Computed values

crystal, symmetry, functional, remark, excess enthalpy over a mechanical mixture of I-4 Hg2GeSe4 and I-4 Mg2GeSe4 [meV/atom]
MgHgGeSe4, C2, HSE06+D3(BJ), doubtful: it includes the strain energy of another functional's geometry, -1.154